First-principles data

r2SCAN gives Zn2WZr5 in I4/mmm, no. 139 ((110) in-plane biaxial strain of -3%, no out-of-plane cell relaxation) a mean NN distance of 2.867 angstrom, a minimum first-shell distance around Zn of 2.855 angstrom and a largest Zn–ligand distance in the first coordination shell of 3.450 angstrom.

Experiment gives unstrained UCoGa5 (P4/mmm) a band gap of 0 eV (a metal, no gap). PBEsol predicts that UCoGa5 in P4/mmm (+0.5% biaxial strain in the (001) plane) has a theoretical band-gap energy of 0.00 eV.

PET-OMat-S (machine-learned potential) gives Al2Mo4CN in P-31m, no. 162 an arithmetic mean of the Voigt and Reuss shear moduli of 60.29 GPa, a modulus of elasticity (Hill average) of 165.0 GPa, a single-crystal elastic constant C11 of 257.5 GPa, a single-crystal elastic constant C12 of 197.5 GPa, a single-crystal elastic constant C13 of 159.1 GPa and a single-crystal elastic constant C33 of 337.7 GPa.

HSE06 gives OsTlBr6 in R-3m (on the lattice of OsTlCl6) a theoretical band-gap energy of 0.98 eV.

PBEsol predicts that InAg2CuBa in I4mm, no. 107 (ε_[001] = +1.5%, uniaxial) has an average volume per atom of 23.5 A^3/atom.

PBEsol predicts that Al3S4 in Cmmm, no. 65 has a Debye temperature from elastic constants of 539.4 K.

DD-r2SCANH predicts that C12H12O4 in C2/m, no. 12 (under 4.5 GPa pressure) has a theoretical band-gap energy of 7.31 eV.

HSE06 predicts that B2 iron monosilicide (+0.5% equibiaxial strain in (111)) has a strain energy per atom of 0.578 meV/atom and an average in-plane normal stress (+ tensile, − compressive) of 1.829 GPa.

r2SCAN predicts that AlFe3Ti2 in P4/mmm, no. 123 (ε_[001] = +1%, uniaxial) has an average volume per atom of 12.3 A^3/atom.

rev-vdW-DF2 predicts that POCl3 in Pmn21 has a lowest optical-branch frequency at the BZ center (negative for an imaginary mode) of 13.87 1/cm.

GLLB-SC gives Zn3BeSSe3 in Cm, no. 8 a hole effective mass (harmonic mean over directions) of 0.353 m₀.

HSE06 predicts that AlCr2YO6 in R3, no. 146 (R3-type order, 100% pairs of dissimilar atoms) has a maximum spin magnetic moment on a single atom of 2.615 μB.

TPSS gives PbTiS3 in Pm-3m an average volume per atom of 21.4 A^3/atom.

HSE06 predicts that Cu2GdO4 in I41/a, no. 88 has a ΔE_f of -1.64 eV per atom.

r2SCAN predicts that GaCoF6 in R-3 (at 10 GPa) (remark: doubtful: two programs disagree under PBEsol) has a mean NN distance of 1.876 angstrom.

BEEF-vdW gives PbFeBe4 in F-43m, no. 216 an average volume per atom of 10.9 A^3/atom.

MN12-SX gives Hg3Be3SeTe5 in P3m1, no. 156 (ε_[0001] = -1%, uniaxial) a theoretical direct gap E_g,dir of 0.482 eV.

PBEsol predicts that MoRh3Pt4 in I4/mmm has an average volume per atom of 14.4 A^3/atom.

WC predicts that chromium gallium carbide MAX phase (ε_[0001] = +3%, uniaxial) has a DOS near E_F (about ±0.2 eV) of 0.850 states/eV per atom.

vdW-DF-C09 gives VZrCaSrO6 in F-43m, no. 216 a net magnetization of 0.10 Bohr magnetons per atom.

optPBE-vdW predicts that Sn4SiCGe4 in P1, no. 1 has an average volume per atom of 25.1 A^3/atom.

r2SCAN gives ordered In0.75Ga0.25P in R-3m, no. 166 an average volume per atom of 19.7 A^3/atom.

r2SCAN predicts that RuNi in Pm-3m, no. 221 (remark: doubtful: the cell is unstable against strain in DFT) has a single-crystal elastic constant C11 of 252.0 GPa, a single-crystal elastic constant C12 of 291.8 GPa and a single-crystal elastic constant C44 of 205.3 GPa.

r2SCAN gives W5AlTa4 in P4/mmm, no. 123 a DOS near E_F (about ±0.2 eV) of 0.694 states/eV per atom.

BEEF-vdW gives Ti2FeSi2 in P4/mbm, no. 127 a net magnetization of 0.19 Bohr magnetons per atom.

SOGGA11 predicts that In3CuAg4 in P3m1, no. 156 has an average volume per atom of 20.5 A^3/atom.

HSE06+D3(BJ) gives C6H4FNO2 in P1, no. 1 (under 2 GPa pressure) a CBM effective mass of 1.96 m₀.

r2SCAN predicts that SnCr3 in Pm-3n, no. 223 has a bulk modulus of 217 GPa.

TM gives Mg2ZnTi in P4/mmm, no. 123 an average volume per atom of 17.5 A^3/atom.

Experimentally, SrF2 (Fm-3m) has a refractive index of 1.4316 (n_infinity, electronic long-wavelength limit). HSE06+BSE gives Ni2In-type strontium fluoride in P63/mmc, no. 194 a R at 589 nm of 5.777 %, a refractive index n (λ = 589 nm) of 1.633, a refractive index n (λ = 193 nm) of 1.956 and an extinction coefficient k at 193 nm of 0.000.

PBEsol predicts that CuAu in Pm-3m, no. 221 (-2.4% equibiaxial strain in (001)) (remark: doubtful: the k-mesh, or the interpolation on it, may be too coarse) has a strain energy per atom of -3.838 meV/atom.

mTASK predicts that GaYBr6 in Fm-3m, no. 225 has a CBM effective mass of 0.42 m₀.